An O atom (bonded to 1 In, 1 Ga and 1 Zn; to 1 In, 1 Ga and 2 Zn without the defect; 1.64 Å from the defect) at interstitial H (charge -1; as a hydroxyl; nearest metals Zn at 2.2 Å, Zn at 2.4 Å, In at 2.8 Å, Ga at 2.9 Å and Zn at 3.1 Å) in amorphous InGaZnO4 was studied in r2SCAN (remark: such values missed their lab check; a learned potential made the glass; metals trap two of the electrons, and in HSE06 such forms are almost never as stable as charge +1; includes a lasting rearrangement of the glass), where its ¹⁷O quadrupole coupling constant (C_Q) equals -2.85 MHz and its η (EFG) equals 0.77.